DFT results

monoclinic V2PtNiSi4 [#6] was studied in PBE, where its average V-site bond length (first coordination sphere) equals 2.577 Å.
monoclinic V2WCN2 [#6] was studied in r2SCAN, where its average V-site bond length (first coordination sphere) equals 2.015 Å.